Simulation summary

At the DFT (r2SCAN) level, SrAl2SiO3N2 (P212121) (at 600 K) shows an ω at 50% κ$_{ph}$ accumulation of 113 cm-1 and an ω at 90% κ$_{ph}$ accumulation of 579 cm-1.
According to DFT (r2SCAN), Co2MnS4 (Fd-3m) (at 300 K) has an ω at 50% κ$_{ph}$ accumulation of 77 cm-1 and an ω at 90% κ$_{ph}$ accumulation of 195 cm-1.
At the DFT (r2SCAN) level, Fe5Al8 (I-43m) (at 600 K) shows an ω at 50% κ$_{ph}$ accumulation of 81 cm-1 and an ω at 90% κ$_{ph}$ accumulation of 326 cm-1.
At the DFT (r2SCAN) level, strontium copper scandium sulfide (SrCuScS$_3$) (Cmcm, #63) (absolute temperature 600 K) shows an ω at 50% κ$_{ph}$ accumulation of 59 cm-1 and an ω at 90% κ$_{ph}$ accumulation of 191 cm-1.
According to DFT (r2SCAN), ZrF4 (P21/c) (at 600 K) has an ω at 50% κ$_{ph}$ accumulation of 67 cm-1 and an ω at 90% κ$_{ph}$ accumulation of 201 cm-1.
According to r²SCAN+rVV10, In$_2$TeSe$_2$ (I4$_1$md, #109) (absolute temperature 300 K) has an ω at 50% κ$_{ph}$ accumulation of 18 cm-1 and an ω at 90% κ$_{ph}$ accumulation of 94 cm-1.
According to DFT (r2SCAN), niobium silicide (Nb$_3$Si$_2$) (P4/mbm, #127) (absolute temperature 600 K) has an ω at 50% κ$_{ph}$ accumulation of 100 cm-1 and an ω at 90% κ$_{ph}$ accumulation of 167 cm-1.
At the DFT (r2SCAN) level, Li$_4$Al$_3$Ge$_3$O$_{12}$Br (P$\bar{4}$3n, #218) (absolute temperature 600 K) shows an ω at 50% κ$_{ph}$ accumulation of 39 cm-1 and an ω at 90% κ$_{ph}$ accumulation of 120 cm-1.
According to r²SCAN+rVV10, tungsten molybdenum selenide (W$_3$MoSe$_8$) (P$\bar{6}$m2, #187) (absolute temperature 300 K) has an ω at 50% κ$_{ph}$ accumulation of 69 cm-1 and an ω at 90% κ$_{ph}$ accumulation of 112 cm-1.
According to DFT (r2SCAN), copper rhodium tin sulfide (CuRhSnS$_4$) (Imma, #74) (absolute temperature 300 K) has an ω at 50% κ$_{ph}$ accumulation of 45 cm-1 and an ω at 90% κ$_{ph}$ accumulation of 119 cm-1.
At the DFT (r2SCAN) level, barium aluminum hydride (Ba$_2$AlH$_7$) (C2/c, #15) (absolute temperature 600 K) shows an ω at 50% κ$_{ph}$ accumulation of 40 cm-1 and an ω at 90% κ$_{ph}$ accumulation of 82 cm-1.
At the DFT (r2SCAN) level, rubidium chromium selenide (RbCrSe$_2$) (R3m, #160) (absolute temperature 600 K) shows an ω at 50% κ$_{ph}$ accumulation of 60 cm-1 and an ω at 90% κ$_{ph}$ accumulation of 130 cm-1.
According to DFT (r2SCAN), BaCu2V2O8 (I-42d) (at 600 K) has an ω at 50% κ$_{ph}$ accumulation of 40 cm-1 and an ω at 90% κ$_{ph}$ accumulation of 242 cm-1.
According to DFT (r2SCAN), barium calcium cobalt nitride (BaCaCoN$_2$) (C2/m, #12) (absolute temperature 300 K) has an ω at 50% κ$_{ph}$ accumulation of 46 cm-1 and an ω at 90% κ$_{ph}$ accumulation of 108 cm-1.
At the r²SCAN+rVV10 level, barium cadmium bromide (Ba$_2$CdBr$_6$) (P2$_1$/c, #14) (absolute temperature 300 K) shows an ω at 50% κ$_{ph}$ accumulation of 21 cm-1 and an ω at 90% κ$_{ph}$ accumulation of 73 cm-1.
At the r²SCAN+U level, NiFe2(PO4)3 (R-3c) (at 300 K) shows an ω at 50% κ$_{ph}$ accumulation of 65 cm-1 and an ω at 90% κ$_{ph}$ accumulation of 175 cm-1.